First-principles data

Within PET-MAD-S 1.6 (machine-learned potential), a 2D sheet of Hf$_4$S$_4$SeTe$_3$ is found to have an alloy formation energy referenced to the corresponding HfSTe and HfSSe sheets of 0.683 meV per atom.